Simulation summary

Compound  Space group  Theory  Result
tetragonal Ag2BeSnTe4  I-4  an optimally tuned hybrid with spin-orbit coupling  calculated band gap Eg 1.02 eV
hexagonal C3NbTa2  P6_3/mmc  DFT-r2SCAN  shear modulus of elasticity 191 GPa; elastic modulus 480 GPa